| Formula | Space group | Case | Functional | Remark | Result |
|---|---|---|---|---|---|
| trigonal CoP2O6 | #162 | - | EV93 | not the ground state | effective mass of electrons 4.48 m0 |
| monoclinic Fe2Sb2O7 | #12 | - | LDA+SOC | not the ground state | near-Fermi-level density of states (DOS, window half-width ≈ 0.4 eV) 0.504 states/eV per atom; largest local magnetic moment (spin contribution) 3.646 μB; largest single-atom μ_orb (magnitude) 0.063 μB |
| LiZn2InO4 | I-42m | - | MACE-MPA-0 (machine-learned potential) | - | stiffness matrix element C44 53.51 GPa; Poisson's ratio ν_H in the Hill approximation 0.334 |
| monoclinic WTaSe3S | #6 | - | rVV10 | - | near-Fermi-level density of states (DOS, window half-width ≈ 0.2 eV) 0.537 states/eV per atom; Hill-averaged shear modulus G_H 31.38 GPa; isotropic Young's modulus in the Voigt–Reuss–Hill (VRH) scheme 78.21 GPa; Poisson's ratio ν_H in the Hill approximation 0.246 |
| CsAg2RhF6 | R-3 | - | DFT-r2SCAN | - | a 6.394 Å; lattice parameter c 14.96 Å; density 5.319 g/cm3; nearest-neighbor distance averaged over all atoms 2.156 Å; smallest first-neighbour distance of silver 2.336 Å; distance from Ag to its farthest first-shell neighbor 2.614 Å |
| monoclinic Fe2CaI6 | #12 | - | BEEF-vdW | doubtful: it includes the strain energy of another functional's geometry | formation energy -0.8 eV/atom |
| trigonal SnCdPbS3 | #156 | - | MVS | - | computed E_g 0.7 eV |
| tetragonal Al5CoLa | #123 | - | DFT-HSE06 | - | near-Fermi-level density of states (DOS, window half-width ≈ 0.2 eV) 0.219 states/eV per atom |
| Hg5S4Se | Cm | - | SevenNet-0 (machine-learned potential) | - | lowest optical-branch frequency at the BZ center (negative for an imaginary mode) 21.05 cm-1 |
| monoclinic Zr6MoTi2N3 | #12 | -3% uniaxial deformation along [010] | DFT-r2SCAN | - | distance from Mo to its farthest first-shell neighbor 2.077 Å; avg. transverse strain ε_T 0.859 % |
| hexagonal Sc2TeS | #194 | - | DFT-PBEsol | - | stiffness matrix element C33 158.7 GPa; stiffness matrix element C44 79.52 GPa; Poisson's ratio ν_H in the Hill approximation 0.251; polycrystalline longitudinal elastic wave velocity v_l 5.623 km/s; shear sound speed (polycrystalline) 3.243 km/s; Debye temperature derived from elastic moduli 393.6 K |
| monoclinic InKRb2Br4 | #10 | +2% uniaxial deformation along [001] | DFT-r2SCAN | - | volume per atom 39 Å³/atom |
| hexagonal Al5Si | #189 | - | WC | - | computed E_g 0.0 eV |
| orthorhombic B3PAsSb | #44 | - | DFT-PBEsol | - | formation energy 0.1 eV/atom |
| Y2SbTe | R-3m | - | DFT-PBEsol | - | near-Fermi-level density of states (DOS, window half-width ≈ 0.2 eV) 0.392 states/eV per atom; Fermi velocity averaged over the Fermi surface 6.818 10⁵ m/s; Hill-averaged shear modulus G_H 36.35 GPa; isotropic Young's modulus in the Voigt–Reuss–Hill (VRH) scheme 92.10 GPa; stiffness matrix element C11 113.3 GPa; stiffness matrix element C12 34.26 GPa |
| monoclinic GaIn3SeS3 | #6 | -1% (001) biaxial strain | PET-OMat-S (machine-learned potential) | - | volume per atom 27 Å³/atom |
| rhombohedral HgNa3F6 | #146 | - | optPBE-vdW | - | volume per atom 15 Å³/atom |
| C4F12P2 | P-1 | at 1 GPa | rVV10 | - | lowest optical-branch frequency at the BZ center (negative for an imaginary mode) 33.06 cm-1 |
| tetragonal Ir2RuW | #119 | - | DFT-PBEsol | - | stiffness matrix element C13 254.1 GPa; stiffness matrix element C33 598.4 GPa; stiffness matrix element C44 266.3 GPa; Poisson's ratio ν_H in the Hill approximation 0.253; polycrystalline longitudinal elastic wave velocity v_l 5.798 km/s; shear sound speed (polycrystalline) 3.335 km/s |
| monoclinic Sc3BiSe6 | #6 | - | HSE06+D3(BJ) | - | volume per atom 24 Å³/atom |
| orthorhombic Sn2Au | #58 | +3% (010) biaxial strain | PET-OMat-S (machine-learned potential) | doubtful: it relaxed to a cell whose proportions differ from the given one's by over 8% | total energy per atom referenced to zero strain 5.468 meV per atom; average in-plane stress (tensile positive) 0.895 GPa |
| tetragonal Au2NiSi | #139 | - | DFT-r2SCAN | - | formation energy 0.2 eV/atom |
| defect chalcopyrite Ga2MnS4 | - | -3% (001) biaxial strain | PBEsol+DMFT | - | largest lasting magnetic moment of any d shell in the paramagnetic regime 4.765 μB; largest instantaneous d-electron local moment 4.790 μB |
| monoclinic Bi3Sc6SbTe2 | #5 | - | DFT-r2SCAN | - | volume per atom 26 Å³/atom |
| tetragonal Pd4W | #139 | - | DFT-PBEsol | - | Hill-averaged shear modulus G_H 86.96 GPa; isotropic Young's modulus in the Voigt–Reuss–Hill (VRH) scheme 231.0 GPa; stiffness matrix element C11 374.3 GPa; stiffness matrix element C12 124.7 GPa; stiffness matrix element C13 177.8 GPa; stiffness matrix element C33 306.5 GPa |
| monoclinic Al2CaSrSi2O8F2 | #5 | -1.5% (010) biaxial strain | GW (G0W0@r2SCAN) | - | computed E_g 8.3 eV |
| tetragonal EuSi2 | #139 | - | DFT-HSE06 | - | computed E_g 0.0 eV |
| InAl3P3As | Pmm2 | +1.5% biaxial strain in the (001) plane | DFT-r2SCAN | without LO-TO splitting | highest Γ-point phonon frequency 437 cm-1 |
| orthorhombic Pt3K2Se4 | #69 | - | rSCAN | - | effective mass of electrons 0.58 m0 |
| cubic Hf3As4 | #220 | - | DFT-HSE06 | doubtful: it includes the strain energy of another functional's geometry | formation energy -1.0 eV/atom |
| Ga3AlPAs3 | Amm2 | -0.75% biaxial strain in the (001) plane | DFT-PBEsol | - | volume per atom 22 Å³/atom |
| cubic Ti3MgN | #221 | fixed MgZr3N cell | DFT (LDA) | - | near-Fermi-level density of states (DOS, window half-width ≈ 0.2 eV) 0.881 states/eV per atom |